Relaxed structures from a DFT study of these cases:
- a Si dangling bond (backed by three Si) with added NH2 near the interface of HfO2 on Si(001)
- a Si dangling bond (backed by three Si) near the interface of HfO2 on Si(001)

They can include metastable forms and reference structures, such as a clean host or a free molecule. Learned potentials proposed many of the starting structures, and made any amorphous part.

A periodic cell (H5Hf39NO90Si104), relaxed in r2SCAN:
239
Lattice="10.8885 0 0 0 10.8885 0 -0.3885 -0.5417 31.6355" pbc="T T T"
O 1.32 9.364 0.144
O 1.185 4.144 0.276
Si 7.639 8.399 0.379
Si 0.153 10.495 0.399
Si 5.364 10.732 0.421
Si 2.407 3.077 0.538
Si 5.858 4.957 0.738
Si 10.855 5.178 0.65
Si 2.386 8.236 0.677
Si 7.47 3.164 0.804
Si 1.237 1.322 1.682
Si 9.325 9.486 1.698
Si 6.532 1.332 1.882
Si 3.979 4.111 1.922
Si 6.696 6.806 1.888
Si 3.929 9.514 1.868
Si 9.312 4.032 1.97
Si 1.134 6.753 1.95
Si 8.015 -0.023 3.129
Si 2.554 0.022 3.176
Si 10.742 2.61 3.166
Si 5.281 8.133 3.221
Si 10.631 8.156 3.198
Si 5.212 2.669 3.297
Si 2.585 5.45 3.26
Si 8.051 5.491 3.307
Si 9.361 1.307 4.55
Si 1.204 4.023 4.539
Si 1.159 9.527 4.519
Si 6.666 9.512 4.536
Si 3.873 1.32 4.636
Si 6.629 4.074 4.58
Si 3.911 6.811 4.616
Si 9.386 6.817 4.663
Si 5.293 -0.038 5.923
Si 10.703 -0.035 5.929
Si 8.007 2.694 5.909
Si 10.762 5.405 5.931
Si 2.521 8.172 5.919
Si 2.531 2.701 5.964
Si 5.267 5.424 5.954
Si 7.989 8.173 5.957
Si 1.165 1.334 7.294
Si 6.643 1.334 7.291
Si 3.907 4.06 7.32
Si 9.371 4.055 7.27
Si 1.207 6.778 7.309
Si 6.634 6.798 7.295
Si 3.912 9.504 7.276
Si 9.355 9.509 7.323
Si 2.553 -0.02 8.623
Si 8.015 5.429 8.617
Si 5.256 8.139 8.647
Si 7.992 -0.02 8.68
Si 5.281 2.69 8.663
Si 10.713 2.705 8.651
Si 2.559 5.424 8.691
Si 10.714 8.132 8.666
Si 3.889 1.325 10.011
Si 9.365 1.355 10.019
Si 1.181 4.047 10.038
Si 6.663 4.084 9.981
Si 3.938 6.78 10.043
Si 9.356 6.757 10.026
Si 1.216 9.504 9.992
Si 6.603 9.494 10.023
Si -0.128 -0.005 11.341
Si 5.228 -0.034 11.383
Si 2.545 2.679 11.397
Si 8.02 2.752 11.351
Si 5.308 5.399 11.382
Si 10.722 5.411 11.408
Si 7.946 8.09 11.363
Si 2.564 8.153 11.37
Si 6.583 1.429 12.63
Si 9.356 9.496 12.588
Si 3.939 4.034 12.729
Si 1.243 6.771 12.728
Si 1.196 1.326 12.797
Si 9.367 4.061 12.799
Si 6.627 6.729 12.811
Si 3.885 9.487 12.792
Si 7.989 0.046 13.811
Si 10.69 8.148 13.96
Si 5.273 2.695 14.137
Si 2.648 5.414 14.1
Si 5.221 8.084 14.145
Si 2.545 -0.03 14.195
Si -0.124 2.727 14.173
Si 7.999 5.37 14.21
Si 6.686 9.593 15.153
Si 9.241 1.321 15.305
Si 9.474 6.764 15.415
Si 1.123 9.418 15.43
Si 1.315 4.09 15.522
Si 3.966 1.302 15.568
Si 6.598 4.02 15.611
Si 3.925 6.724 15.643
Si 8.116 8.339 16.433
Si 10.331 10.6 16.555
Si 0.343 5.865 16.724
Si 1.986 7.62 16.664
Si 5.556 -0.019 16.752
Si 7.683 2.289 16.794
Si 2.916 2.959 16.895
Si 5.146 5.201 17.106
O 9.183 9.484 17.197
O 6.638 1.103 17.333
O 6.981 7.645 17.326
O 4.033 4.017 17.571
O 10.593 0.425 18.018
H 8.383 2.835 17.984
O 5.003 9.883 17.96
H 2.165 8.054 18.067
O -0.01 5.415 18.235
O 2.358 2.317 18.292
O 5.736 5.752 18.534
Hf 5.973 7.993 19.031
Hf 9.232 10.224 19.301
O 7.717 8.979 19.401
Hf 0.998 1.393 19.461
O 1.672 10.287 19.536
O 3.906 7.877 19.574
Hf 3.675 9.989 19.699
O 10.578 2.835 19.783
O 8.578 6.145 19.84
O 8.088 0.892 19.873
O 4.335 1.049 19.928
O 5.976 3.007 20.018
Hf 10.115 4.854 19.974
Hf 3.947 3.156 20.209
O 10.115 8.737 20.299
Hf 6.828 4.946 20.436
O 2.486 4.546 20.487
O 5.486 9.71 20.615
O 8.505 3.771 20.655
O 6.517 7.119 20.74
O 10.489 0.372 20.774
Hf 6.251 0.871 20.766
O 2.092 1.961 21.071
O 4.818 5.049 21.056
Hf 3.341 6.607 21.136
Hf 8.382 7.841 21.159
Hf 9.21 2.001 21.376
O 0.354 5.278 21.544
Hf 0.861 9.576 21.472
O 1.526 7.642 21.578
O 2.952 10.063 21.631
O 7.613 9.907 21.878
O 7.303 1.935 22.17
O 4.065 2.863 22.247
Hf 1.664 3.807 22.284
O 4.421 7.663 22.326
O 9.145 6.351 22.409
O 6.906 4.943 22.488
O 5.243 0.45 22.641
O -0.223 2.829 22.553
Hf 3.196 0.86 22.747
O 10.193 8.738 22.847
Hf 5.695 9.109 22.754
O 3.045 5.425 22.937
Hf 0.169 6.768 22.999
Hf 5.029 4.519 23.227
O 7.421 7.967 23.232
O 1.078 -0.242 23.253
O 9.239 0.761 23.355
O 2.039 2.258 23.681
Hf 8.624 9.761 23.698
Hf 7.839 6.016 24.003
Hf 0.206 1.48 24.081
Hf 6.775 1.487 24.076
O 0.872 5.041 24.06
O 1.647 7.724 24.349
O 6.039 3.268 24.418
O 6.686 10.356 24.443
O 3.292 -0.259 24.494
O 5.726 6.003 24.502
O 9.943 6.662 24.834
O 4.965 8.594 24.754
Hf 2.63 5.983 24.953
O 3.677 4.228 25.098
O 8.558 4.433 25.195
Hf 1.651 9.572 25.265
O 5.108 1.341 25.54
O 0.245 2.864 25.535
O 8.043 1.529 25.701
O 8.884 9.614 25.686
O 0.714 0.4 25.791
Hf 10.522 4.809 25.762
O 7.654 7.046 25.831
Hf 4.773 10.283 25.9
Hf 5.679 7.261 26.09
Hf 4.381 2.974 26.42
O 3.674 6.815 26.501
O 1.414 5.666 26.55
Hf 9.412 7.772 26.566
O 0.348 8.71 26.738
Hf 7.785 3.29 26.792
O 3.044 9.464 26.778
O 5.931 4.206 26.885
O 6.241 9.201 27.035
Hf 8.003 -0.138 27.257
Hf 0.467 1.826 27.35
O 2.491 2.702 27.333
O 9.759 3.385 27.351
O 9.884 5.99 27.504
O 4.477 0.323 27.908
O 9.8 0.502 27.865
O 7.024 1.678 27.881
Hf 2.335 6.686 28.122
O 6.134 6.742 28.112
O 8.895 8.898 28.206
O 1.423 0.225 28.542
O 4.708 2.958 28.729
O 7.806 4.269 28.749
O 3.672 5.313 28.728
Hf -0.076 9.726 28.693
Hf 3.133 9.952 28.792
Hf 5.834 4.9 28.86
Hf 10.106 4.627 29.009
O 1.638 8.47 29.002
O 0.524 2.976 29.088
Hf 2.502 3.623 29.149
O 6.954 -0.426 29.159
O 1.194 5.375 29.178
O 4.392 8.464 29.234
Hf 6.377 8.5 29.166
Hf 5.667 1.197 29.281
H 7.632 2.942 30.133
O 7.495 7.378 30.488
O 10.188 10.274 30.522
O 4.443 -0.011 30.639
H 8.022 1.425 30.619
N 7.307 2.151 30.712
O 2.773 2.438 30.735
O 5.445 4.783 30.796
O 9.741 5.07 30.909
H 2.652 7.017 31.158
O 6.099 9.045 31.578

A periodic cell (H5Hf39NO90Si104), relaxed in r2SCAN:
239
Lattice="10.8885 0 0 0 10.8885 0 -0.3885 -0.5417 31.6355" pbc="T T T"
O 1.322 9.354 0.152
O 1.185 4.135 0.284
Si 7.64 8.39 0.387
Si 0.155 10.485 0.408
Si 5.365 10.723 0.429
Si 2.408 3.068 0.547
Si 5.859 4.948 0.746
Si 10.855 5.169 0.658
Si 2.387 8.226 0.686
Si 7.47 3.154 0.812
Si 1.238 1.313 1.69
Si 9.326 9.476 1.706
Si 6.533 1.323 1.89
Si 3.98 4.102 1.93
Si 6.697 6.797 1.896
Si 3.93 9.505 1.877
Si 9.312 4.023 1.978
Si 1.134 6.743 1.959
Si 8.016 -0.033 3.137
Si 2.554 0.013 3.184
Si 10.742 2.6 3.174
Si 5.282 8.124 3.23
Si 10.631 8.147 3.207
Si 5.212 2.66 3.305
Si 2.585 5.441 3.269
Si 8.051 5.482 3.315
Si 1.205 4.014 4.548
Si 1.16 9.518 4.527
Si 6.667 9.503 4.544
Si 3.873 1.311 4.644
Si 9.361 1.297 4.558
Si 6.629 4.065 4.588
Si 3.912 6.802 4.624
Si 9.386 6.808 4.671
Si 5.293 -0.048 5.931
Si 10.704 -0.044 5.937
Si 8.008 2.685 5.917
Si 10.762 5.395 5.939
Si 2.522 8.163 5.928
Si 2.531 2.692 5.973
Si 5.268 5.415 5.963
Si 7.99 8.164 5.965
Si 1.165 1.325 7.303
Si 6.644 1.325 7.299
Si 9.372 4.046 7.278
Si 3.907 4.051 7.329
Si 1.207 6.769 7.317
Si 6.635 6.789 7.304
Si 3.912 9.495 7.284
Si 9.355 9.5 7.331
Si 2.553 -0.029 8.631
Si 8.016 5.42 8.625
Si 7.992 -0.03 8.688
Si 5.281 2.681 8.671
Si 10.713 2.695 8.659
Si 2.56 5.415 8.699
Si 5.256 8.13 8.655
Si 10.714 8.123 8.674
Si 3.889 1.316 10.019
Si 9.365 1.346 10.027
Si 1.182 4.038 10.046
Si 6.663 4.075 9.989
Si 9.356 6.748 10.034
Si 1.216 9.495 10
Si 6.603 9.485 10.031
Si 3.938 6.771 10.051
Si -0.128 -0.015 11.349
Si 5.228 -0.043 11.391
Si 2.545 2.67 11.406
Si 8.02 2.743 11.36
Si 5.309 5.39 11.39
Si 10.723 5.402 11.416
Si 2.565 8.144 11.378
Si 7.946 8.081 11.371
Si 6.583 1.419 12.638
Si 9.357 9.486 12.597
Si 3.94 4.025 12.737
Si 1.244 6.762 12.737
Si 1.196 1.316 12.805
Si 9.368 4.052 12.807
Si 6.627 6.72 12.819
Si 3.885 9.477 12.8
Si 7.99 0.037 13.819
Si 10.691 8.139 13.968
Si 5.274 2.686 14.145
Si 2.649 5.405 14.108
Si 2.546 -0.039 14.203
Si -0.124 2.718 14.181
Si 7.999 5.361 14.219
Si 5.221 8.075 14.153
Si 6.687 9.583 15.162
Si 9.242 1.311 15.313
Si 9.474 6.755 15.424
Si 1.124 9.408 15.438
Si 1.315 4.081 15.53
Si 3.966 1.292 15.576
Si 6.599 4.011 15.619
Si 3.926 6.715 15.652
Si 8.116 8.33 16.442
Si 10.332 10.591 16.563
Si 0.343 5.856 16.732
Si 1.986 7.61 16.672
Si 5.556 -0.028 16.759
Si 7.684 2.28 16.803
Si 2.916 2.95 16.903
Si 5.146 5.191 17.114
O 9.184 9.474 17.205
O 6.639 1.093 17.341
O 6.981 7.635 17.334
O 4.033 4.008 17.579
O 10.594 0.416 18.026
H 8.384 2.825 17.992
O 5.004 9.874 17.968
H 2.164 8.045 18.076
O -0.009 5.405 18.243
O 2.358 2.307 18.299
O 5.736 5.743 18.542
Hf 5.973 7.984 19.039
Hf 9.233 10.215 19.309
O 7.717 8.969 19.409
Hf 0.998 1.384 19.469
O 1.672 10.278 19.544
O 3.906 7.867 19.582
Hf 3.675 9.98 19.707
O 10.579 2.826 19.791
O 8.579 6.135 19.848
O 8.089 0.883 19.881
O 4.336 1.04 19.936
O 5.977 2.998 20.026
Hf 10.116 4.845 19.982
Hf 3.948 3.146 20.218
O 10.115 8.727 20.307
Hf 6.829 4.937 20.444
O 2.486 4.537 20.495
O 5.487 9.7 20.623
O 8.505 3.762 20.663
O 6.517 7.11 20.748
O 10.489 0.362 20.782
Hf 6.252 0.862 20.774
O 2.093 1.952 21.079
O 4.819 5.039 21.064
Hf 3.341 6.597 21.144
Hf 8.383 7.832 21.167
Hf 9.211 1.992 21.384
Hf 0.861 9.567 21.48
O 0.355 5.269 21.552
O 1.527 7.633 21.586
O 2.953 10.054 21.639
O 7.614 9.897 21.885
O 7.303 1.925 22.178
O 4.067 2.854 22.255
Hf 1.665 3.797 22.292
O 4.421 7.654 22.334
O 9.146 6.342 22.416
O 6.906 4.933 22.495
O 5.244 0.44 22.649
O -0.222 2.819 22.561
Hf 3.197 0.85 22.755
Hf 5.696 9.1 22.762
O 3.046 5.415 22.945
O 10.194 8.729 22.855
Hf 0.169 6.758 23.006
Hf 5.03 4.509 23.235
O 7.421 7.958 23.24
O 1.078 -0.251 23.261
O 9.24 0.752 23.363
O 2.04 2.248 23.689
Hf 8.625 9.751 23.706
Hf 7.84 6.006 24.012
Hf 0.207 1.471 24.089
Hf 6.776 1.478 24.084
O 0.873 5.032 24.068
O 6.04 3.259 24.426
O 1.648 7.714 24.356
O 3.293 -0.269 24.502
O 5.726 5.993 24.51
O 6.687 10.346 24.451
O 9.944 6.653 24.842
O 4.966 8.585 24.762
Hf 2.631 5.974 24.961
O 3.678 4.218 25.106
O 8.559 4.424 25.202
Hf 1.652 9.563 25.273
O 5.108 1.331 25.548
O 0.246 2.855 25.543
O 8.044 1.519 25.709
O 8.885 9.605 25.694
O 0.715 0.391 25.799
Hf 10.523 4.799 25.77
O 7.655 7.037 25.839
Hf 4.774 10.274 25.908
Hf 5.68 7.252 26.098
Hf 4.382 2.965 26.428
O 3.675 6.806 26.509
O 1.415 5.656 26.558
Hf 9.413 7.763 26.574
O 0.349 8.7 26.746
Hf 7.786 3.281 26.799
O 3.045 9.455 26.786
O 5.931 4.197 26.893
O 6.242 9.192 27.043
Hf 8.004 -0.148 27.264
O 2.492 2.693 27.341
Hf 0.467 1.817 27.358
O 9.76 3.375 27.359
O 9.886 5.981 27.512
O 4.477 0.314 27.916
O 9.801 0.492 27.873
O 7.024 1.669 27.888
Hf 2.336 6.677 28.129
O 6.135 6.733 28.12
O 8.895 8.888 28.214
O 1.424 0.216 28.55
O 4.708 2.949 28.737
O 3.673 5.304 28.736
Hf -0.075 9.717 28.701
O 7.806 4.261 28.756
Hf 3.133 9.943 28.8
Hf 5.835 4.891 28.868
Hf 10.108 4.618 29.017
O 1.639 8.461 29.01
O 0.524 2.967 29.096
O 6.955 -0.435 29.167
Hf 2.503 3.614 29.157
O 1.194 5.366 29.186
O 4.393 8.455 29.242
Hf 6.378 8.491 29.173
Hf 5.667 1.188 29.289
H 7.632 2.933 30.141
O 7.495 7.369 30.496
O 10.189 10.265 30.531
O 4.444 -0.02 30.647
H 8.021 1.416 30.627
N 7.307 2.142 30.72
O 2.773 2.43 30.743
O 5.444 4.774 30.804
O 9.741 5.061 30.917
H 2.653 7.007 31.167
O 6.1 9.036 31.587

A periodic cell (H5Hf39NO90Si104), relaxed in HSE06:
239
Lattice="10.8885 0 0 0 10.8885 0 -0.3885 -0.5417 31.6355" pbc="T T T"
O 1.322 9.364 0.173
O 1.175 4.134 0.312
Si 7.632 8.407 0.399
Si 0.158 10.494 0.41
Si 5.364 10.736 0.442
Si 2.403 3.078 0.559
Si 10.853 5.178 0.666
Si 2.384 8.238 0.709
Si 7.46 3.164 0.831
Si 5.855 4.956 0.754
Si 1.233 1.322 1.698
Si 9.324 9.489 1.71
Si 6.526 1.332 1.907
Si 3.976 4.111 1.938
Si 6.69 6.808 1.901
Si 3.926 9.52 1.89
Si 9.306 4.037 1.984
Si 1.128 6.751 1.97
Si 8.014 -0.023 3.143
Si 2.548 0.024 3.192
Si 10.736 2.61 3.175
Si 5.276 8.133 3.235
Si 10.622 8.156 3.21
Si 5.204 2.67 3.312
Si 2.581 5.45 3.274
Si 8.043 5.493 3.317
Si 1.199 4.022 4.547
Si 1.153 9.526 4.527
Si 6.663 9.512 4.545
Si 3.865 1.322 4.649
Si 9.356 1.308 4.559
Si 6.623 4.075 4.587
Si 3.906 6.811 4.627
Si 9.378 6.818 4.673
Si 5.287 -0.04 5.927
Si 10.697 -0.037 5.934
Si 8 2.694 5.913
Si 10.756 5.403 5.934
Si 2.513 8.171 5.925
Si 2.522 2.701 5.972
Si 5.261 5.423 5.96
Si 7.982 8.173 5.963
Si 1.158 1.333 7.297
Si 6.637 1.333 7.292
Si 3.9 4.059 7.323
Si 9.364 4.054 7.27
Si 1.199 6.776 7.311
Si 6.627 6.796 7.297
Si 3.905 9.502 7.276
Si 9.348 9.508 7.326
Si 2.546 -0.023 8.62
Si 10.704 2.702 8.648
Si 8.008 5.427 8.613
Si 5.247 8.136 8.645
Si 7.984 -0.022 8.678
Si 5.273 2.687 8.66
Si 2.551 5.422 8.689
Si 10.706 8.129 8.664
Si 3.881 1.321 10.004
Si 9.356 1.353 10.014
Si 1.173 4.044 10.031
Si 6.655 4.082 9.974
Si 3.929 6.778 10.038
Si 9.348 6.754 10.02
Si 1.208 9.501 9.985
Si 6.594 9.492 10.017
Si -0.137 -0.009 11.331
Si 8.012 2.75 11.342
Si 5.219 -0.038 11.374
Si 2.535 2.673 11.385
Si 5.3 5.395 11.371
Si 10.713 5.407 11.398
Si 7.936 8.086 11.351
Si 2.555 8.151 11.36
Si 6.575 1.425 12.615
Si 9.346 9.49 12.573
Si 3.929 4.028 12.71
Si 1.234 6.767 12.714
Si 1.187 1.32 12.783
Si 9.359 4.057 12.787
Si 6.618 6.726 12.796
Si 3.875 9.483 12.781
Si 7.979 0.039 13.793
Si 10.68 8.143 13.942
Si 5.263 2.692 14.115
Si 2.638 5.407 14.077
Si 5.211 8.079 14.127
Si 2.534 -0.035 14.179
Si -0.133 2.722 14.156
Si 7.989 5.368 14.192
Si 6.674 9.588 15.137
Si 9.235 1.311 15.284
Si 9.463 6.763 15.396
Si 1.11 9.41 15.41
Si 3.957 1.299 15.543
Si 1.305 4.087 15.498
Si 6.585 4.019 15.585
Si 3.915 6.712 15.615
Si 8.107 8.341 16.417
Si 10.32 10.592 16.543
Si 1.976 7.605 16.631
Si 5.543 -0.019 16.731
Si 0.329 5.856 16.7
Si 7.672 2.286 16.756
Si 2.905 2.955 16.868
Si 5.133 5.196 17.085
O 9.172 9.481 17.184
O 6.627 1.105 17.294
O 6.974 7.658 17.316
O 4.02 4.012 17.535
H 8.369 2.826 17.947
O 10.589 0.409 18.006
H 2.174 8.035 18.032
O 4.994 9.898 17.95
O -0.031 5.407 18.207
O 2.337 2.304 18.25
O 5.722 5.75 18.509
Hf 5.972 7.991 19.024
Hf 9.229 10.22 19.294
Hf 0.999 1.39 19.446
O 7.719 8.967 19.402
O 1.676 10.292 19.531
O 3.906 7.887 19.57
Hf 3.68 9.997 19.701
O 10.577 2.829 19.777
O 8.085 0.88 19.879
O 4.335 1.056 19.941
O 8.582 6.135 19.852
O 5.974 3.005 20.041
Hf 10.117 4.846 19.958
Hf 3.949 3.162 20.23
O 10.108 8.741 20.304
Hf 6.831 4.942 20.447
O 2.491 4.557 20.492
O 8.51 3.766 20.647
O 5.49 9.717 20.612
O 6.517 7.106 20.722
O 10.491 0.371 20.759
Hf 6.25 0.874 20.776
O 2.095 1.976 21.053
O 4.82 5.05 21.061
Hf 3.344 6.613 21.137
Hf 8.376 7.836 21.156
Hf 9.214 1.996 21.369
O 0.346 5.275 21.537
Hf 0.857 9.576 21.468
O 1.524 7.643 21.576
O 2.945 10.069 21.624
O 7.61 9.894 21.884
O 7.314 1.921 22.183
O 4.053 2.873 22.254
Hf 1.659 3.811 22.281
O 4.425 7.669 22.322
O 9.145 6.359 22.418
O -0.222 2.823 22.547
O 6.905 4.938 22.495
O 5.238 0.454 22.643
Hf 3.188 0.859 22.743
Hf 5.697 9.113 22.761
O 3.045 5.436 22.936
O 10.2 8.74 22.85
Hf 0.166 6.769 22.996
O 1.089 -0.236 23.248
Hf 5.023 4.529 23.23
O 7.419 7.963 23.23
O 9.257 0.748 23.355
O 2.034 2.259 23.669
Hf 8.623 9.757 23.697
Hf 7.843 6.013 24.011
Hf 0.208 1.481 24.077
Hf 6.763 1.486 24.087
O 0.874 5.047 24.06
O 1.642 7.727 24.35
O 5.998 3.255 24.42
O 6.688 10.355 24.432
O 3.3 -0.26 24.494
O 5.74 5.998 24.509
O 9.943 6.653 24.838
O 4.976 8.591 24.762
Hf 2.622 5.99 24.951
O 3.677 4.245 25.095
O 8.559 4.428 25.211
Hf 1.656 9.578 25.261
O 0.245 2.86 25.536
O 5.116 1.33 25.568
O 8.03 1.526 25.708
O 8.878 9.605 25.687
O 0.724 0.404 25.784
Hf 10.524 4.805 25.765
O 7.661 7.046 25.834
Hf 4.775 10.275 25.908
Hf 5.688 7.255 26.098
Hf 4.393 2.986 26.406
O 3.674 6.816 26.499
O 1.418 5.67 26.551
Hf 9.422 7.77 26.564
O 0.347 8.721 26.734
Hf 7.804 3.28 26.818
O 3.046 9.471 26.777
O 5.949 4.189 26.899
O 6.241 9.187 27.042
Hf 8.018 -0.149 27.269
Hf 0.484 1.823 27.347
O 2.508 2.698 27.333
O 9.779 3.39 27.358
O 9.896 5.988 27.51
O 4.496 0.297 27.926
O 9.818 0.497 27.862
O 7.056 1.664 27.908
Hf 2.348 6.674 28.121
O 6.135 6.729 28.122
O 8.913 8.9 28.203
O 1.434 0.217 28.542
O 4.72 2.942 28.735
O 3.685 5.295 28.72
Hf -0.066 9.724 28.693
O 7.814 4.255 28.763
Hf 3.138 9.943 28.791
Hf 5.839 4.883 28.874
Hf 10.129 4.627 29.016
O 1.645 8.459 28.991
O 0.542 2.974 29.082
O 6.963 -0.445 29.162
Hf 2.518 3.61 29.153
O 1.215 5.362 29.181
O 4.39 8.455 29.242
Hf 6.369 8.49 29.17
Hf 5.685 1.181 29.289
H 7.632 2.928 30.164
O 7.481 7.39 30.509
O 10.21 10.268 30.53
O 4.458 -0.011 30.657
H 8.016 1.418 30.661
N 7.301 2.141 30.743
O 2.764 2.447 30.757
O 5.442 4.768 30.81
O 9.763 5.066 30.915
H 2.65 7.021 31.191
O 6.096 9.05 31.613
